Simulation summary

- TiVTe4, sheet: GGA-PBEsol workfunction 4.8 eV
- SnHfSr₂O₆ [P4/mmm, no. 123], under 2.5 GPa pressure: GGA-PBEsol volumetric change -1.438 %
- K2Na3Cl5 [I4/mmm]: r²SCAN average volume per atom 26 A^3/atom
- Gd2O2Se [P-3m1], -3.6% uniaxial strain along [0001]: GGA-PBE conduction-band effective mass 1.66 m_e